Calculations on ZrW$_3$O$_8$ in P1, no. 1 with DFT-PBEsol (remark: doubtful: the cell and its end members may not have kept one structure) yield an energy of mixing from ZrO2 and WO2 in the P21/c structure of 65.91 meV/atom.